| formula | space group | system | functional | result |
|---|---|---|---|---|
| (010)-oriented C49 hafnium disilicide surface | No. 63 | - | r2SCAN | γ_surf 1.83 J m-2 |
| WSrBaO5 | No. 62 | - | r2SCAN | shear modulus 51 GPa; E 130 GPa |
| V6Rh27Cd17Zn12Ge | Fmm2 | (001) surface | the study of adsorption in HSE06 (starting from r2SCAN's structures) | hydrogen adsorption energy calculated with the HSE06 hybrid functional -0.10 eV |
| (110)-oriented Hf2C surface | No. 136 | - | r2SCAN | WF 3.54 eV |